r²SCAN predicts that MgZrN2 (I41/amd) has an ε$_∞$ (r2SCAN) of 7.97. r²SCAN predicts that monoclinic yttrium oxytungstate has an ε$_∞$ (r2SCAN) of 4.48. r²SCAN gives MgGe$_2$O$_5$ (Cmcm) an ε$_∞$ (r2SCAN) of 3.52. r²SCAN predicts that Th2S3-type titanium sesquioxide has an ε$_∞$ (r2SCAN) of 16.71. As measured, Ti2O3 (R-3c) has an electronic permittivity of 27.7 (along c, IR reflectance oscillator fit). r²SCAN predicts that Ba$_3$Pb$_2$(BO$_3$)$_3$Cl (C222$_1$) has an ε$_∞$ (r2SCAN) of 3.62. r²SCAN gives stannite-type copper magnesium tin sulfide an ε$_∞$ (r2SCAN) of 7.68. r²SCAN predicts that elpasolite cesium sodium indium chloride has an ε$_∞$ (r2SCAN) of 2.76. r²SCAN gives CaSc2Se4 (Fd-3m) an ε$_∞$ (r2SCAN) of 6.05. r²SCAN gives K$_2$Ba$_2$O$_3$ (C2/m) an ε$_∞$ (r2SCAN) of 3.32. r²SCAN predicts that Sr$_4$Nb$_2$O$_9$ (P-3c1) has an ε$_∞$ (r2SCAN) of 3.72. r²SCAN predicts that Sr$_2$ScGaO$_5$ (Ima2) has an ε$_∞$ (r2SCAN) of 3.65. r²SCAN gives chalcopyrite MgSnAs$_2$ an ε$_∞$ (r2SCAN) of 9.63.